When atomic O adsorbed on fluorinated α-Al2O3(0001), with 15.3 bridging F per nm² (adsorbate surface density 0.73 × 10¹⁸ m⁻²) is calculated with r2SCAN+rVV10 (remark: at best metastable, as a reacted form is lower in r2SCAN+rVV10), the closest nonbonded contact between adsorbate O and surface F is 2.72 Å.